1. tetragonal Mn2B (I4/mcm, #140): PBE largest site-resolved magnetic moment 0.82 μB, μ0M 0.00 T, magnitude of the spin polarization at the Fermi level 0.0 %, energy of the lowest non-ferromagnetic order relative to the ferromagnetic state -10 meV per magnetic atom